LDA gives (Bi, Sc) co-substituted perovskite SrTiO$_3$ (4 Bi on Sr sites and 4 Sc on Ti sites per 8 formula units) (one quasi-random cell, stress-free, space group Cc, pseudocubic axes a ≤ b ≤ c, single domain at 0 K and fixed strain) (remark: the same calculation in r2SCAN+rVV10 missed its lab check; a very soft mode makes the permittivity uncertain along one axis; the cell is polar, so this may be a frozen ferroelectric's response; omits the quantum motion that keeps real SrTiO3 non-polar) a mean static permittivity of 102, a static permittivity along a of 76.3, a static permittivity along b of 114 and a static permittivity along c of 114.

r2SCAN predicts that an ordered alloy with Pt on 1 of 16 Ru sites in ruthenium (P6$_3$/mmc) (neutral Ru15Pt cell of symmetry P-6m2, in tension along [0001], other stresses relaxed) (remark: not checked against measurements; earlier instabilities weren't tested; the pure host has one before its peak) has an ideal tensile strength (first peak of the true stress) of 38.6 GPa, an engineering tensile strain at the peak stress of 10 % and a change in the ideal tensile strength from the pure host's of -15.2 %.